Calculated properties

lonsdaleite (C) (P63/mmc) by r2SCAN+D3(BJ) → calculated largest gap near EF 3.573 eV, calculated energy gap between occupied and unoccupied states 3.573 eV [observed: C (diamond, Fd-3m): band gap 5.33 eV (298 K)]